Computed values

Task: estimate the the learned potential PET-MAD result for RuLiGe (P4/nmm).
Answer: E(lowest other structure found) − E(crystal) from an ML potential at its own optimized geometries -20 meV/atom